Computed values

Within GGA-PBEsol, Cs₂AcLaS₄ in P2/m (remark: doubtful) is found to have an average electron effective mass of 0.55 m_0.
Within HSE, Mg₂La₃Zn in Cmmm (remark: doubtful: it includes the strain energy of another functional's geometry) is found to have a formation energy of -0.22 eV per atom.
Within HSE, In4AlP4Bi in Imm2 (remark: doubtful: it includes the strain energy of another functional's geometry) is found to have a formation energy of -0.29 eV per atom.
Within GGA-PBEsol, MgLaNi₂Bi₂ in P3̄m1 is found to have a formation energy of -0.40 eV per atom.
Within DFT-LDA, ordered Ga₀.₂₅Al₀.₇₅N in P3m1 is found to have an average volume per atom of 10.5 Å³ per atom.
Within mBEEF, Mg2AuRh in P4/mmm is found to have a density of states N(E) averaged over approximately EF ± 0.2 eV of 0.261 states/eV per atom.
Ag2ZnSiSe3S in Pmn21 was studied in PET-OMat-S+D3(BJ) (machine-learned potential), where its average volume per atom equals 22.9 Å³ per atom.
LiCd₂AlSe₄ in I4̄2m was studied in r²SCAN, where its directional harmonic mean hole mass ⟨1/mh*⟩⁻¹ equals 0.435 m_0.
When Sc2S3 (Fddd) at ambient pressure is measured, the band gap is 2.8 eV. Sc₂S₃ in R3̄ (under an applied pressure of 1.5 GPa) was studied in DD-RSH-CAM, where its theoretical minimum direct band gap equals 3.209 eV.
ordered Mg₀.₅Zn₀.₅SnP₁.₅Sb₀.₅ in P1 was studied in SG4, where its formation energy equals -0.13 eV per atom.
Co₂Si₂Ge in P3̄m1 was studied in GGA-PBEsol, where its formation energy equals -0.41 eV per atom.
Within WC, MgHf₂C in R3m (remark: doubtful: it includes the strain energy of another functional's geometry) is found to have a ΔE relative to P63/mmc of 4.94 meV per atom.
Within GFN1-xTB (tight binding), AlB₃P₄ in Cm (-0.8% equibiaxial strain in (010)) is found to have an average volume per atom of 14.1 Å³ per atom.
HfTi₂PtS₈ in C2/m was studied in GGA-PBEsol, where its mean distance between the titanium site and the 6 closest atoms equals 2.422 Å.
CoSn in P21/m (on the lattice of AuSn) was studied in PET-OMat-S (machine-learned potential) (remark: without LO-TO splitting), where its highest Γ-point phonon frequency equals 249 cm⁻¹.
Within PET-OMAD-S (machine-learned potential), Ga5PBi2Sb2 in R3m is found to have a bulk modulus K of 48 GPa.